{"compound": "tetragonal NaBH4", "space_group": "No. 137", "system": "initial structure: P-421c", "method": "PBE", "total energy with respect to the P42/nmc structure [meV/atom]": 0.000}
{"compound": "monoclinic ZrS2", "space_group": "No. 14", "method": "PBEsol", "total energy with respect to the P42/nmc structure [meV/atom]": -167.6}
{"compound": "cubic ZrSe2", "space_group": "No. 205", "method": "MACE-MPA-0 (machine-learned potential)", "remark": "doubtful: it includes the strain energy of another functional's geometry", "total energy with respect to the P42/nmc structure [meV/atom]": 26.62}